Formula & Space group & Case & Theory & Result \\
\hline
MnMoCo2 & P4/mmm & - & AM05 & magnetic moment per atom 0.26 Bohr magnetons per atom \\
ordered Mg0.2Zn0.8S0.2Se0.8 & I-4m2 & uniaxially strained by +2% along [001] & r2SCAN+D4 & mean atomic volume 22.6 Å^3/atom \\